Computed values

Formula  Case  Functional  Remark  ¹⁷O NMR quadrupolar coupling parameter C_Q [MHz]
amorphous InGaZnO4 (cooled at 3 K/ps)  O atom (bonded to 1 In, 1 Ga and 1 Zn; 3.24 Å from the defect) at an O vacancy (charge +2; the missing O was bonded to 1 In, 2 Ga and 1 Zn; nearest metals In at 2.2 Å, Zn at 2.4 Å, Ga at 2.5 Å, Ga at 2.8 Å and In at 3.1 Å)  HSE06 on r2SCAN geometries  such values missed their lab check; a learned potential made the glass  5.76